DFT results

## 2H-aluminium nitride, complex of the H interstitial and a Ti substitutional on Al, spin state with total moment 0 μB for defect charge +2 and 1 μB for defect charge +1, metastable form of the defect at charge +2
HSE06 results
remark: one charge is never the lowest (negative U); the pair isn't bound at some charges
configuration coordinate displacement ΔQ for the +2/+1 transition: 1.23 amu^½ Å
largest single-atom relaxation between charge states +2 and +1: 0.11 angstrom

## ordered Hf<sub>0.5</sub>Zr<sub>0.5</sub>O<sub>2</sub> [Pc], complex of a Ta substitutional on Hf and a Ga substitutional on Hf, ferroelectric orthorhombic phase with alternating (001) planes of Hf and Zr, q = 0
r2SCAN results
Bader charge on a single O atom at 1.1 Å from the defect centre: -1.31 e
Bader charge on a single O atom at 1.5 Å from the defect centre: -1.24 e
Bader charge on a single O atom at 2.4 Å from the defect centre: -1.30 e
Bader charge on a single O atom at 2.5 Å from the defect centre: -1.33 e
Bader charge on a single O atom at 2.8 Å from the defect centre: -1.32 e
mean Bader charge per atom for 3 O atoms lying 2.9 Å from the defect center: -1.31 e

## the aqueous cleavage of the Si-C bond of SiF3-CH2OH (a cluster model of a low-k film, as made or after a plasma) by water, 3 further explicit waters, in pure water, an alternative to the lowest path found, associative path
LC-ωPBE-D3(BJ)/SMD//B3LYP-D4 results
remark: this method missed its lab check
free energy of activation ΔG<sub>act</sub> (25 °C, max. rise from reactants or any prior minimum): 130.4 kJ/mol

## CaF2 [Fm-3m], Ba on Ca's site
r2SCAN results
Q<sub>Bader</sub>(Ba), q = 0: 1.68 e
Q<sub>Bader</sub>(Ba), q = -1: 1.24 e

## polar orthorhombic (Pca21) Hf0.75Zr0.25O2 with La on 12.5% of the cation sites and compensating vacancies on 3.12% of the O sites, stress-free, one quasi-random Hf21Zr7La4O62 cell, lowest unconstrained path found for polarization reversal in 32 formula units
r2SCAN+rVV10 results
remark: not checked against measurements
ferroelectric switching barrier: 79.9 meV per formula unit

## Al(100) slab, initially bare, with N surface coverage of 9.4 atoms per square nanometre, surface unit cell of 1.27 nm²
r2SCAN+rVV10 results
remark: a rebuilt layer, which a real surface needn't reach
number of back bonds broken in the simulation cell: 48

## bare TiN(100), one impact of a neutral 15 eV Ar atom, incident along the normal, aimed at a point 0.1 Å from the highest Ti atom, on a line that passes 0.10 Å from Ti 0.2 Å below the top and 0.10 Å from N 2.2 Å below the top, slab at 0 K
r2SCAN molecular dynamics results
remark: one trajectory, not a mean
max. Ar depth relative to the highest host atom (positive below, negative above): -1.29 angstrom
r<sub>min</sub>(projectile–N) over the trajectory: 2.45 angstrom
r<sub>min</sub>(projectile–Ti) over the trajectory: 1.66 angstrom
maximum recoil energy E<sub>r</sub>,max of Ti slab atoms: 7.30 eV
maximum recoil energy E<sub>r</sub>,max of N slab atoms: 1.36 eV

## initially bare tetragonal SrTiO3(001), TiO2-ended, after replacing 2.5 O per nm² by S, reaction O(surface) + H2S(g) → S(surface) + H2O(g), surface unit cell of 1.21 nm²
rev-vdW-DF2//r2SCAN+rVV10 results
remark: not checked against measurements; a rebuilt layer, which a real surface needn't reach
mean reaction energy between zero coverage and this coverage: -0.24 eV
mean reaction energy between 0.8 nm⁻² and this coverage: -0.45 eV

## a-LaAlO<sub>3</sub>, one Ne atom, at one cell's bottleneck, in a ring of 2 Al, 2 La and 4 O atoms, centred 1.82 Å from the nearest atom of the undisturbed glass, closest contact Ne to O 2.22 Å
transition-state theory on r2SCAN+rVV10 results
remark: not checked against measurements; a learned potential made the glass; uncertain by an order of magnitude or more; a real film may be far more permeable
cell-specific log10 permeability (mol/(m s Pa), dilute gas, T = 25 °C): -42.2
cell-specific log10 permeability (mol/(m s Pa), dilute gas, T = 200 °C): -31.8
cell-specific log10 permeability (mol/(m s Pa), dilute gas, T = 400 °C): -26.5

## a-In-Ga-O (cation ratio In:Ga = 3:1), Ga atom (bonded to 4 O; 2.95 Å from the defect) at an O vacancy with one H 2.6 Å away (charge -1; as H on metal; the missing O was bonded to 3 In; the metals nearest to the vacant site are In at 1.6 Å, In at 2.2 Å, In at 2.5 Å, In at 2.8 Å and Ga at 3.0 Å)
r2SCAN results
remark: such values missed their lab check; a learned potential made the glass; it may ionize in a larger cell; metals trap two of the electrons, and in HSE06 such forms are almost never as stable as charge +1; the sign means little, as η is near 1
⁷¹Ga quadrupole coupling constant (C_Q): 9.0 MHz
EFG tensor asymmetry: 0.90

## α-aluminum(III) oxide, complex of a N substitutional on O and a Mg substitutional on Al, charge -1, spin 1/2, about C1 symmetry, nucleus: O with 4 Al at 1.85 to 1.97 Å, 2.66 Å from the atom with the most spin
HSE06 results
Fermi contact hyperfine coupling a<sub>iso</sub> of ¹⁷O: -11.9 MHz
uniaxial hyperfine constant b of the oxygen-17 nucleus (A∥ = a + 2b): -4.66 MHz
e²qQ/h for ¹⁷O: 2.31 MHz
asymmetry parameter of the electric-field-gradient (EFG) tensor: 0.41
site spin magnetisation (Voronoi-cell integration): 0.026 electrons
site-projected net spin of s character (PAW sphere): 0.002 electrons

## CoSn [P6/mmm], slip by [0001] on (11-20), between atomic planes 1.31 Å apart
PBEsol on r2SCAN geometries results
remark: not checked against measurements
γ<sub>us</sub> (normal relaxation only): 2350 mJ/m²

## α-cristobalite SiO<sub>2</sub>(101) surface with 4.9 single silanol groups per nm², band of the Si-O stretch of O bonded to Hf and Si (mixed with the Hf-O stretch of O bonded to Hf and Si; one mode per cell) at the reacting site before the step Hf-O-H* + AlMe3 → Hf-O-AlMe2* + CH4 (earlier: HfCl4 binds at O-H and loses Cl as HCl, then H2O replaces the grafted group's Cl with OH, releasing HCl (three times)), 1.6 nm² supercell
rev-vdW-DF2 results
remark: such values missed their lab check in r2SCAN+rVV10
harmonic frequency ω: 1020 cm⁻¹

## GaN(10-10), with one NH2 on each top Ga and one H on each top N, C atom (in C5H7O2, which has no bond to the surface; bonded to H and 2 C) of reacted acetylacetone (enol) (split into C5H7O2 (with no bond to the surface) and H (on N)), coverage 1.01 per nm²
r2SCAN ΔSCF on r2SCAN+rVV10 geometries results
remark: not checked against measurements; other products may be lower
shift in carbon 1s binding energy from that of carbon bonded to hydrogen and 2 carbon atoms in acetylacetone vapour: -2.09 eV
initial-state part of the C 1s shift (relative to C bonded to H and 2 C in gaseous Hacac): -0.77 eV
final-state (screening) part of the C 1s shift (relative to C bonded to H and 2 C in gaseous Hacac): -1.32 eV

## BiSbTe<sub>3</sub> [P2/m], Co substitutional on Sb, ordered phase of the alloy
DD-RSH-CAM results
remark: a further charge may be stable; this method missed its lab check
maximum stable charge state, q<sub>max</sub>: 0.00 e
lowest value of q among the stable charge states: -1 e

## [Cu(C<sub>6</sub>H<sub>5</sub>N<sub>3</sub>)<sub>2</sub>(H<sub>2</sub>O)<sub>4</sub>]²⁺(aq) + e⁻ ⇌ [Cu(C<sub>6</sub>H<sub>5</sub>N<sub>3</sub>)<sub>2</sub>(H<sub>2</sub>O)]⁺(aq) + 3 H<sub>2</sub>O, ligand, in any protonation state: benzotriazole
ωB97M-V/SMD//B3LYP-D4 with no outer waters and a literature proton hydration energy results
remark: this method missed its lab check; the method's mean absolute error on like measurements is 0.49 V
standard half-cell reduction potential versus SHE: 0.86 V